{"compound": "Sn3GeSi", "space_group": "R3m", "system": "-3% biaxial strain in the (0001) plane, other dimensions held", "method": "GFN1-xTB (tight binding)", "energy difference ΔE with respect to the unstrained lattice [meV per atom]": 25.23, "average in-plane normal stress (+ tensile, − compressive) [GPa]": -4.854}
{"compound": "tetragonal BaPbHf2O6", "space_group": "P4/mmm, no. 123", "system": "ε_biax = -1.6% in the (001) plane", "method": "PET-OMAD-S (machine-learned potential)", "energy difference ΔE with respect to the unstrained lattice [meV per atom]": 8.921, "average in-plane normal stress (+ tensile, − compressive) [GPa]": -6.570}
{"compound": "indium(II) selenide", "system": "two-dimensional structure, -0.8% in-plane uniaxial strain perpendicular to the shortest lattice vector", "method": "DFT-PBE", "energy difference ΔE with respect to the unstrained lattice [meV per atom]": 0.328, "in-plane uniaxial stress (+ tensile, − compressive) [N/m]": -0.365}
{"compound": "Co3RhAl4", "space_group": "Im-3m", "system": "-2.25% biaxial strain in the (110) plane, other dimensions held", "method": "PET-OMAD-S (machine-learned potential)", "energy difference ΔE with respect to the unstrained lattice [meV per atom]": 17.83, "average in-plane normal stress (+ tensile, − compressive) [GPa]": -11.47}
{"compound": "hexagonal Ga3V3N8", "space_group": "P-6, no. 174", "system": "-1.5% axial strain in the [0001] direction", "method": "MACE-MPA-0 (machine-learned potential)", "energy difference ΔE with respect to the unstrained lattice [meV per atom]": 1.725, "applied uniaxial stress (σ > 0 for tension) [GPa]": -2.744}
{"compound": "trigonal Cu2Al3", "space_group": "P-3m1, no. 164", "system": "ε_biax = +0.8% in the (0001) plane", "method": "PET-OMat-S (machine-learned potential)", "energy difference ΔE with respect to the unstrained lattice [meV per atom]": 1.315, "average in-plane normal stress (+ tensile, − compressive) [GPa]": 1.693}
{"compound": "indium monophosphide", "system": "-0.75% axial strain in the [110] direction", "method": "GFN1-xTB (tight binding)", "energy difference ΔE with respect to the unstrained lattice [meV per atom]": 0.330, "applied uniaxial stress (σ > 0 for tension) [GPa]": -0.542}
{"compound": "cubic red copper oxide", "space_group": "Pn-3m, no. 224", "system": "ε_biax = +1.2% in the (001) plane", "method": "rigid-ion Morse (force field)", "energy difference ΔE with respect to the unstrained lattice [meV per atom]": -0.304, "average in-plane normal stress (+ tensile, − compressive) [GPa]": -0.322}